Task: estimate the HISS result for a neutral vacant Ge site (Va_Ge) in Mg3Rh3Ge in No. 166 (28 atoms/cell).
Answer: average DOS within approximately ±0.4 eV of the Fermi level 0.210 states/eV per atom

Task: estimate the SCAN result for Sb at the Sn position (Sb_Sn) in MgCo2Sn in No. 123 (1 of 8 replaced).
Answer: average DOS within approximately ±0.4 eV of the Fermi level 0.551 states/eV per atom

Task: estimate the HSE06 hybrid DFT result for Al substituting for Ge (site 3 of 7) in Sn3Ge7Si2 in Cm (1 in 21).
Answer: average DOS within approximately ±0.4 eV of the Fermi level 0.109 states/eV per atom

Q: What does r2SCAN meta-GGA give for a neutral Ti-on-Pd antisite (Ti_Pd) in Ti2PdN in No. 166 (28 atoms/cell) (remark: doubtful: the average over energy may be far from the value at the Fermi level itself, and can even change the other way)?
A: The average DOS within approximately ±0.4 eV of the Fermi level is 0.649 states/eV per atom.

Task: estimate the DFT (PBEsol) result for a neutral vacant B site (Va_B) in Ca3Pt6PdB2 in No. 12 (36 atoms/cell).
Answer: average DOS within approximately ±0.4 eV of the Fermi level 0.364 states/eV per atom

Q: What does OFR2 give for Zr2Si in I4/mcm?
A: The average DOS within approximately ±0.4 eV of the Fermi level is 0.587 states/eV per atom.

Q: What does HSEsol give for neutral interstitial H (H_i) in Ba2Pd6AlB in No. 12 (30 atoms/cell)?
A: The average DOS within approximately ±0.4 eV of the Fermi level is 0.301 states/eV per atom.

Task: estimate the HSE06 hybrid DFT result for ZrTa2N in No. 129.
Answer: average DOS within approximately ±0.4 eV of the Fermi level 0.447 states/eV per atom

Q: What does MS0 give for the neutral Si self-interstitial (Si_i) in Ca5InSi2 in No. 69 (32 atoms/cell)?
A: The average DOS within approximately ±0.4 eV of the Fermi level is 0.486 states/eV per atom.

Task: estimate the SOGGA11 result for a neutral Sn vacancy in SnSi5CGe5 in Pmm2 (48-atom cell).
Answer: average DOS within approximately ±0.4 eV of the Fermi level 0.144 states/eV per atom

Task: estimate the r2SCAN meta-GGA result for Pt at the Mn position (Pt_Mn) in AgCu2MnSe4 in No. 121 (1 of 4 replaced).
Answer: average DOS within approximately ±0.4 eV of the Fermi level 0.613 states/eV per atom, spin polarization ratio near the Fermi energy 25.61 %, total spin magnetic moment of the cell 7.913 Bohr magnetons and largest on-site spin moment 3.911 Bohr magnetons

Q: What does DFT (PBEsol) give for a neutral vacant Ge site (Va_Ge) in Zr8Ge2C3N3 in No. 164 (48 atoms/cell)?
A: The average DOS within approximately ±0.4 eV of the Fermi level is 0.322 states/eV per atom.

Task: estimate the DFT-LDA result for a neutral La-on-Ag antisite (La_Ag) in La5AgSn2 in No. 139 (32 atoms/cell).
Answer: average DOS within approximately ±0.4 eV of the Fermi level 1.021 states/eV per atom

Q: What does BEEF-vdW give for TaMnNi3Rh3 in Amm2?
A: The average DOS within approximately ±0.4 eV of the Fermi level is 0.994 states/eV per atom, the spin polarization ratio near the Fermi energy is 3.40 %, the largest on-site spin moment is 3.507 Bohr magnetons and the excess enthalpy over a mechanical mixture of P4/mmm TaMnRh6 and P4/mmm TaMnNi6 is 1.232 meV atom⁻¹.

Q: What does r2SCAN+D3(BJ) give for Te at the Se position (Te_Se) (site 4 of 7) in Ta2Mo2SSe7 in No. 6 (1 of 14 replaced)?
A: The average DOS within approximately ±0.4 eV of the Fermi level is 0.490 states/eV per atom.

Task: estimate the DFT (PBEsol) result for a neutral W-on-Zn antisite (W_Zn) in Nb6WZn in No. 139 (32 atoms/cell).
Answer: average DOS within approximately ±0.4 eV of the Fermi level 0.936 states/eV per atom